compound; case; theory; remark; mean energy of the lowest minority-spin Mn d level in the conduction band (above the valence band edge) [eV]; bottom of the lowest minority-spin Mn d level in the conduction band (above the valence band edge) [eV]; top of the lowest minority-spin Mn d level in the conduction band (above the valence band edge) [eV]; filling of the lowest minority-spin Mn d level in the conduction band [%]; share on Mn of the lowest minority-spin Mn d level in the conduction band [%]
4H-SiC (space group P6₃mc) in which Mn replaces 6.25% of the Si atoms (3.0×10²¹ cm⁻³); periodic supercell, dopant charge state q = 0, k site next to 4 C, undoped r2SCAN cell parameters, site point group 3m, SOC not included; r2SCAN; "not checked against measurements; another form is close in energy, and other methods may prefer it"; 3.00; 2.40; 3.51; 0.0; 76